Computed values

At the DFT (PBEsol) level, Cr1 O2 Pt1 in C2/m (+2% biaxial strain parallel to (010)) shows a largest O–ligand distance in the first coordination shell of 2.037 Å and an out-of-plane strain normal to (010) of -1.746 %.